We ran r2SCAN0 on Sr2O(SO4) (C2/m, monoclinic) and found that its formation energy is -2.5 eV/atom.
When BaCdSbF (P4/nmm, tetragonal) is calculated with r2SCAN+rVV10, the formation energy is -2.0 eV/atom.